DFT results

Calculations on stannite Cu2HgSiTe4 with HSE12 yield a calculated minimum vertical band gap of 1.124 eV. With HSE06, we obtain for the (100) surface of BeAg2SnS4 (I-42m) (5.2 Å film) a calculated minimum vertical band gap of 1.654 eV. Calculations on the rhombohedral HgMgS2 (11-20) surface (R-3m, no. 166) (5.9 Å film) with TASK yield a calculated minimum vertical band gap of 2.928 eV. Calculations on rhombohedral Cl2CuK (R-3m, no. 166) with PBEsol+D3(BJ) yield a calculated minimum vertical band gap of 3.306 eV. Calculations on a sheet of InGaTe2 (P-3m1) (1 layer) with r2SCAN+D3(BJ) yield a calculated minimum vertical band gap of 1.788 eV. With HSE03, we obtain for the orthorhombic Al2Se3 (110) surface (Imm2, no. 44) (14.5 Å film) a calculated minimum vertical band gap of 2.952 eV. Experiment gives bulk Al2Se3 (defect wurtzite, P63mc) a band gap of 3.1 eV (300 K). Calculations on the (11-20) surface of CsY2TlSe4 (P-6m2) (4.1 Å film) with HSEsol yield a calculated minimum vertical band gap of 3.248 eV. With HSE06, we obtain for the tetragonal zircon BiO4V (100) surface (11.0 Å film) a calculated minimum vertical band gap of 3.855 eV.